First-principles data

Crystal; Space group; Theory; Result
ScPd5S; P4/mmm, no. 123; r²SCAN; "permittivity at 633 nm (ε1) -1.1; permittivity at 633 nm (ε2) 25"
Sb2Se; P21/m, no. 11; r2SCAN+rVV10; "colour CIELAB (L*) 78; colour CIELAB (a*) -2; colour CIELAB (b*) -2; colour CIELAB (C*) 3"
HfTi3Pd12; P4/mmm, no. 123; r²SCAN; "interband ε2 (3 eV) 32; interband ε2 (5 eV) 6.8"
CaIn(PO4)2; C2/m, no. 12; r²SCAN; "magnetisation 0.074 T; spin polarisation at Fermi level -100 %"